* AsTe (#225), under +1.2% shear between [001] and [110]: hybrid DFT (HSE06) theoretical band gap 0.00 eV
* In$_{3}$P$_{2}$As (#115), P-4m2 configuration, 22% heteroatomic pairs: DFT-PBEsol volume 26.2 Å³/atom
* CaCdPH (#186): r2SCAN-L theoretical smallest direct gap 1.873 eV
* Sc$_{8}$Fe$_{3}$RuPd$_{4}$ (#139): DFT-PBEsol theoretical band gap 0.00 eV
* Ca$_{2}$PtO$_{4}$ (#65): DFT-PBEsol (remark: doubtful) hole mass (harmonic mean over directions) 1.655 m_e
* Ag$_{2}$Au$_{6}$GeSb (#5), with the lattice vectors of Ag$_{2}$Au$_{6}$InSb: hybrid DFT (HSE06) density of states within about 0.2 eV of the Fermi level 0.223 states/eV per atom
* Sc$_{2}$IrCoGa$_{4}$ (#38): WC (remark: doubtful: it includes the strain energy of another functional's geometry) energy of formation -0.65 eV/atom
* IBr$_{3}$ (#2), 3 GPa: HSE06+D3 longest distance from I to its first shell of neighbours 2.892 Å, change in volume -21.77 %
* MgGaB$_{4}$ (#71): MACE-MPA-0 (machine-learned potential) shear modulus (Hill average) 69.48 GPa, Young's modulus (Hill average) 183.7 GPa, Poisson's ratio (Hill average) 0.322, longitudinal speed of sound in a polycrystal 8.115 km/s, transverse speed of sound in a polycrystal 4.161 km/s, elastic Debye temperature 655.9 K
* Be2Ag4SiGeS8 (Amm2): DFT (r2SCAN) mean electron mass 0.31 m_e
* vanadium-gallium (V$_{3}$Ga) (#194), with the lattice vectors of V$_{3}$Sn: DFT (r2SCAN) density of states within about 0.2 eV of the Fermi level 0.903 states/eV per atom, spin polarisation near the Fermi level -12.10 %, largest spin moment on one atom 0.669 μB
* Pt3Ni3Ge4 (Cm), at 5 GPa: DFT (r2SCAN) density of states within about 0.2 eV of the Fermi level 0.403 states/eV per atom
* ordered In$_{0.75}$Al$_{0.25}$P$_{0.75}$As$_{0.25}$ (#38): hybrid DFT (HSE06) theoretical band gap 1.48 eV
* Sm$_{2}$Ir$_{3}$PdSi$_{4}$ (#115): HSEsol density of states within about 0.2 eV of the Fermi level 0.405 states/eV per atom, spin polarisation near the Fermi level 9.46 %, largest spin moment on one atom 5.119 μB
* Cs2SnClBr5 (I4mm): DFT-PBEsol bulk modulus 11 GPa
* ordered Ag$_{2}$HfSe$_{2.5}$S$_{0.5}$ (#6): HSEsol theoretical band gap 1.47 eV
* NbGe2 (I4/mmm), -0.75% biaxial strain in the (001) plane: r2SCAN+D3(BJ)-ATM+SOC volume 15.9 Å³/atom
* MoGeO$_{4}$ (#113): DFT-PBEsol net moment 0.22 μB/atom
* Au$_{2}$Bi$_{2}$O$_{2}$SSe (#99): evGW0@r2SCAN theoretical smallest direct gap 0.904 eV
* Li$_{2}$TlAsS$_{4}$ (#121): DFT (LDA) theoretical band gap 1.15 eV
* ordered CdTe$_{0.75}$Se$_{0.25}$ (#215), (001) biaxial strain, ε = -1.6%: DFT-PBEsol hole mass (harmonic mean over directions) 0.129 m_e, energy relative to the unstrained cell 2.395 meV/atom, mean in-plane stress, positive in tension -0.704 GPa
* Sr2ZnAg4Ga3 (P-4m2): DFT-PBEsol density of states within about 0.2 eV of the Fermi level 0.524 states/eV per atom
* CoPd$_{2}$ (#12), magnetic ordering: ferromagnetic: LAK net moment 0.89 μB/atom
* PuAl3 (Pm-3m), +4.5% biaxial strain in the (001) plane, other dimensions held: vdW-DF-cx+SOC net moment 0.00 μB/atom
* BaInAlO$_{4}$ (#107): LDA+U+SOC mean electron mass 0.26 m_e
* Pd$_{2}$AgSb (#123): hybrid DFT (HSE06) bulk modulus 126 GPa
* strontium hexaboride (SrB$_{6}$) (#221): DFT (r2SCAN) shear modulus (Hill average) 119.5 GPa, Young's modulus (Hill average) 284.3 GPa, elastic constant C11 434.1 GPa, elastic constant C12 12.35 GPa, elastic constant C44 80.08 GPa, Poisson's ratio (Hill average) 0.190
* MgZnGaAl$_{2}$ (#107): DFT (LDA) (remark: doubtful: it includes the strain energy of another functional's geometry) energy of formation -0.05 eV/atom
* MnAgCuAl (#216), (001) biaxial strain, ε$_{∥}$ = +2%, ε$_{⊥}$ = 0: PBEsol+DMFT largest lasting moment of a d shell in the paramagnet 3.558 μB, largest instantaneous moment of a d shell 3.682 μB
* In$_{5}$SnSb$_{2}$AsTe (#1), (001) biaxial strain, ε = +2%: PET-OMat-S+D3(BJ) (machine-learned potential) energy relative to the unstrained cell 4.628 meV/atom, mean in-plane stress, positive in tension 1.106 GPa
* Fe$_{3}$Pt$_{4}$In (#47): DFT-PBEsol net moment 1.21 μB/atom
* Cd$_{6}$S$_{5}$Te (#146), 6 GPa: M06-SX theoretical band gap 2.19 eV